We ran a mean-field microkinetic model on optB88-vdW//rev-vdW-DF2 (worse than guessing on published processes) on thermal ALD of Pt on Pt(111) from Pt(CH2CHCH2)2, then CH3CH2I, then H2 (doses: 10 Pa for 2 s then 100 Pa for 10 s then 100 Pa for 10 s, with 5 s purges) (remark: this model missed its lab check; the precursor already loosens a ligand as it lands; the model has no sink for the precursor's carbon, so any that stays limits growth; unlimited, CVD-like growth from an endless supply of gas, with solid C favoured) and found that its net Pt growth per cycle (100 °C) is 77 atoms/nm², its net Pt growth per cycle (200 °C) is 13000 atoms/nm², its net Pt growth per cycle (300 °C) is 13 atoms/nm² and its net Pt growth per cycle (400 °C) is 78 atoms/nm².